Simulation summary

When BTeS [P-1] is calculated with r²SCAN, the hole eff. mass (directional harmonic avg.) is 0.454 m_0.
When As2S2O [C2] is calculated with PBEsol+D3(BJ) (remark: doubtful), the hole eff. mass (directional harmonic avg.) is 1.491 m_0.
We ran N12 on AuPO4 [C2/c] (remark: doubtful: it relaxed to a cell whose proportions differ from the given one's by over 8%) and found that its hole eff. mass (directional harmonic avg.) is 2.219 m_0, its shear modulus (VRH average) is 16.34 GPa, its Young's modulus (Voigt–Reuss–Hill average) is 41.14 GPa, its ν (Hill average) is 0.259, its speed of sound (longitudinal, polycrystalline) is 3.045 km/s and its polycrystalline transverse sound velocity is 1.737 km/s.
We ran GGA-PBEsol on BaSrScBiO6 [R3] (remark: doubtful) and found that its hole eff. mass (directional harmonic avg.) is 3.084 m_0.
We ran r2SCAN+D3(BJ) on SnGeBi4Te8 [Cm] (remark: doubtful: the gap is so narrow that the bands may be inverted) and found that its hole eff. mass (directional harmonic avg.) is 0.421 m_0.
When Li4Ba2AsP3 [Amm2] is calculated with HSE06, the hole eff. mass (directional harmonic avg.) is 0.438 m_0 and the excess enthalpy over a mechanical mixture of I4/mmm Li2BaAs2 and I4/mmm Li2BaP2 is 5.193 meV atom⁻¹.
We ran HSE06 on K2AgAuSeS [Cm] and found that its hole eff. mass (directional harmonic avg.) is 0.541 m_0 and its excess enthalpy over a mechanical mixture of P-6m2 K2AgAuS2 and P-6m2 K2AgAuSe2 is 3.559 meV atom⁻¹.
When Sc4AlInN6 [Cmmm] is calculated with GGA-PBEsol (remark: doubtful: two programs disagree under PBEsol), the hole eff. mass (directional harmonic avg.) is 0.491 m_0.
When Sr3CoC3P3 [P6_3/m] is calculated with HSE06 (remark: doubtful), the hole eff. mass (directional harmonic avg.) is 1.456 m_0.
We ran GGA-PBEsol on YSc2InN4 [P2/m] and found that its hole eff. mass (directional harmonic avg.) is 0.396 m_0, its shear modulus (VRH average) is 125.2 GPa, its Young's modulus (Voigt–Reuss–Hill average) is 308.1 GPa, its ν (Hill average) is 0.230, its speed of sound (longitudinal, polycrystalline) is 7.785 km/s and its polycrystalline transverse sound velocity is 4.611 km/s.
We ran TM on Sb2Se3 [P21/c] and found that its hole eff. mass (directional harmonic avg.) is 0.532 m_0.
We ran r²SCAN on Zn3CdAs4O14 [P1] and found that its hole eff. mass (directional harmonic avg.) is 1.598 m_0.
When BaSrSn4O6 [Amm2] is calculated with HSE06, the hole eff. mass (directional harmonic avg.) is 0.305 m_0.
When Ag4CoIr3Te8 [R-3m] is calculated with HSE06, the hole eff. mass (directional harmonic avg.) is 0.538 m_0.
When Hf2PtNiSi2 [R3m] is calculated with LAK, the hole eff. mass (directional harmonic avg.) is 0.582 m_0.
When Ac2GeI2 [C2/m] is calculated with rev-vdW-DF2 (remark: doubtful), the hole eff. mass (directional harmonic avg.) is 0.426 m_0.
When HgIn4P4S [R3m] is calculated with HLE17, the hole eff. mass (directional harmonic avg.) is 0.195 m_0.
We ran v2-sregTM on CaOCl [C2/m] (remark: doubtful) and found that its hole eff. mass (directional harmonic avg.) is 2.771 m_0.
We ran vdW-DF2 on LiAuBr2 [R-3m] and found that its hole eff. mass (directional harmonic avg.) is 1.241 m_0.
We ran r²SCAN on Ga2GeTe [I-42d] and found that its hole eff. mass (directional harmonic avg.) is 0.099 m_0.
When AgHg2GaSe2S2 [Fmm2] is calculated with r²SCAN, the hole eff. mass (directional harmonic avg.) is 0.570 m_0, the shear modulus (VRH average) is 15.59 GPa, the Young's modulus (Voigt–Reuss–Hill average) is 42.88 GPa, the excess enthalpy over a mechanical mixture of I-42m AgHg2GaSe4 and I-42m AgHg2GaS4 is 5.312 meV atom⁻¹, the ν (Hill average) is 0.375 and the speed of sound (longitudinal, polycrystalline) is 3.455 km/s.
We ran r²SCAN on NbV2Ga3F18 [P-1] and found that its hole eff. mass (directional harmonic avg.) is 0.773 m_0.
When Cs2MgSn [Cmcm] is calculated with r²SCAN (remark: doubtful), the hole eff. mass (directional harmonic avg.) is 0.995 m_0.
When Cs2KAu3C6 [C2/m] is calculated with GGA-PBEsol (remark: doubtful: it relaxed to a cell whose proportions differ from the given one's by over 8%), the hole eff. mass (directional harmonic avg.) is 0.687 m_0 and the excess enthalpy over a mechanical mixture of P4/mmm CsAuC2 and P4/mmm KAuC2 is 8.673 meV atom⁻¹.